DFT results

Formula, Space group, Case, Functional, Electronic density of states near the Fermi level (within about 0.4 eV) [states/eV per atom]
B2GeLa3Rh9, "P-3m1, no. 164", "neutral V_La (site 2 of 2), calculated in a cell of 30 atoms", HSE06 hybrid DFT, 0.530